r2SCAN+rVV10 gives the reaction Sn-O + H2 → Sn-H + H-O of one molecule with one Sn-O bond in ZnSnO3 (amorphous) (at one 2.18 Å bond picked as typical, with the attacked Sn bonded to 6 O, and the leaving O to 1 Zn and 2 Sn at angles of 96° and 118° to the bond, before the molecule comes) (remark: a learned potential made the glass) a net atomic charge on the attacked Sn (Bader) of 2.52 e and a Bader charge q(O) of the leaving atom of -1.29 e.